With RPBE//r2SCAN+rVV10, we obtain for the etch step (*O)3SiBr + HF(g) + H2O(g) → (*O)2SiBrF + *OH + H2O(g) (HF breaking the Si-O back bond, with H2O as the proton's relay) on α-cristobalite SiO2(101) at a single-silanol coverage of 4.9 groups/nm² (1.63 nm² slab model) (remark: not checked against measurements) a simultaneous adsorption energy of both reactant molecules (below zero when bound) of -0.76 eV, an E(separated products) − E(separated reactants) of 1.27 eV, an energy of the separated products relative to the separated reactants for the best site found of 0.00 eV and an E(adsorbed products) − E(separated reactants) of 0.93 eV.